Simulation summary

SSe5Sn2Ta in Cm, monoclinic, neutral interstitial Li atom, pure-element reservoirs, 27-atom supercell; SevenNet-0 (machine-learned potential) (remark: doubtful: it includes the strain energy of another functional's geometry); ΔE_f -1.5 eV
WPt5 intermetallic in R32, rhombohedral, neutral antisite W on the Pt sublattice (next to 9 Pt and 3 W), Pt-rich environment, 24 atoms per supercell; HSE06 (remark: doubtful: it includes the strain energy of another functional's geometry); ΔE_f 1.7 eV
sodium uranium oxide NaUO4 in R-3m, rhombohedral, neutral U-site vacancy, pure-element reservoirs, 24-atom supercell; PBEsol (remark: doubtful); ΔE_f 17.1 eV
Mg3PtPd2Zn3 intermetallic in P-62m, hexagonal, neutral antisite Zn on the Pd sublattice, pure-element reservoirs, 27-atom supercell; HSE06 (remark: doubtful: it includes the strain energy of another functional's geometry); ΔE_f 1.5 eV
magnesium titanium indium sulfide Mg2TiIn3S8 in R-3m, rhombohedral, neutral Mg-site vacancy, pure-element reservoirs, 28-atom supercell; PBEsol; ΔE_f 2.5 eV
STe7W4 in Cm, monoclinic, neutral W-site vacancy (site 2 of 4), pure-element reservoirs, 24-atom supercell; r2SCAN+rVV10; ΔE_f 2.5 eV
yttrium nickel silicide YNiSi in I41md, tetragonal, neutral Y-site vacancy, pure-element reservoirs, 30-atom supercell; PBEsol; ΔE_f 4.8 eV
ZnGaBi intermetallic in F-43m, cubic, neutral Zn-site vacancy, pure-element reservoirs, 24-atom supercell; r2SCAN+SOC (remark: doubtful); ΔE_f -0.2 eV
Tl2CdMnF6 in Fm-3m, neutral Mn-on-Tl antisite, 30-atom cell, from the pure elements; HSE06 (remark: doubtful: it includes the strain energy of another functional's geometry); ΔE_f 1.5 eV
MnFePt2Ni12 in P4/mmm, neutral Ni vacancy (next to 2 Fe, 8 Ni and 2 Pt), 32-atom cell, from the pure elements; MACE-MPA-0 (machine-learned potential); ΔE_f 1.5 eV
Al2AsGa2P3 in P3m1, trigonal, neutral antisite P on the Al sublattice (next to 4 P), pure-element reservoirs, 32-atom supercell; PET-OMat-S (machine-learned potential); ΔE_f 2.7 eV
C3Hf8N3 in P-1, triclinic, neutral C-site vacancy (site 1 of 2), pure-element reservoirs, 28-atom supercell; r2SCAN+SOC (remark: doubtful: it includes the strain energy of another functional's geometry); ΔE_f 2.0 eV
AsGa6N5 in Cm, monoclinic, neutral N-site vacancy (site 4 of 5), pure-element reservoirs, 24-atom supercell; HSE06 (remark: doubtful: it includes the strain energy of another functional's geometry); ΔE_f 3.4 eV
palladium chloride PdCl2, neutral Pd-site vacancy in a sheet, Pd-rich environment, 36 atoms per supercell; r2SCAN+rVV10 (remark: doubtful: it includes the strain energy of another functional's geometry); ΔE_f 2.1 eV
Sr3ScTi2O9 in P-3m1, neutral Sr vacancy (site 2 of 2), 30-atom cell, from the pure elements; PBEsol; ΔE_f 9.1 eV
niobium titanium carbide Nb2TiC3 in C2/m, monoclinic, neutral Nb-site vacancy (site 3 of 3), pure-element reservoirs, 36-atom supercell; PET-OMat-S (machine-learned potential); ΔE_f 5.0 eV
As2Ga3In4Sb5 in P1, triclinic, neutral antisite Sb on the Ga sublattice (next to 3 As and 3 Sb), pure-element reservoirs, 28-atom supercell; PBEsol; ΔE_f 0.1 eV
RuPt6Pd intermetallic in P4/mmm, tetragonal, neutral Pt-site vacancy (next to 8 Pt and 4 Ru), pure-element reservoirs, 32-atom supercell; PET-OMAD-S (machine-learned potential); ΔE_f 1.3 eV
indium gallium arsenide In4GaAs5 in Cm, monoclinic, neutral As-site vacancy (site 5 of 5), pure-element reservoirs, 30-atom supercell; PBEsol; ΔE_f 2.2 eV
Y7CoI12 in R-3, neutral Y vacancy (6-fold site), 40-atom cell, from the pure elements; r2SCAN+rVV10 (remark: doubtful: it includes the strain energy of another functional's geometry); ΔE_f 1.5 eV
MoS2Se2Ti in P3m1, trigonal, neutral Mo-site vacancy, pure-element reservoirs, 24-atom supercell; HSE06+D3(BJ) (remark: doubtful: it includes the strain energy of another functional's geometry); ΔE_f 6.1 eV
tungsten nickel silicide W9NiSi6 in C2, monoclinic, neutral antisite Si on the W sublattice (15-fold site), pure-element reservoirs, 32-atom supercell; HSE06 (remark: doubtful: it includes the strain energy of another functional's geometry); ΔE_f 1.3 eV
tungsten germanide W3Ge in Pm-3n, cubic, neutral interstitial C atom, W-rich environment, 32 atoms per supercell; PET-OMat-S (machine-learned potential); ΔE_f 3.4 eV
gallium aluminum arsenide GaAl7As8 in Amm2, orthorhombic, neutral antisite As on the Al sublattice (site 1 of 4), pure-element reservoirs, 64-atom supercell; r2SCAN; ΔE_f 2.7 eV